trigonal Mo₂Nb₂S₇Se in P3m1, #156; PBE+D3(BJ); formation energy: -1.0 eV/atom